Calculated properties

Si, Ta<sub>i</sub>, spin-3/2 center with charge +2 and near-T<sub>d</sub> symmetry / HSE06 (remark: sensitive to the k-mesh) / net spin on all the Si atoms: 1.86 electrons / net spin on all the Ta atoms: 1.14 electrons